Simulation summary

Calculations on the band of the Si-O stretch of OH bonded to Si (mixed with the motion of the slab's own bonds; 2 modes per cell) at the reacting site after the step O-H* + HfBr4 → O-HfBr3* + HBr on low-cristobalite SiO2(101) (single-silanol coverage: 4.9 nm⁻²) (A_cell = 1.6 nm²) with DFT-PBEsol (remark: the product may have lower forms) yield an avg. bond length (stretching bonds) of 1.636 Å.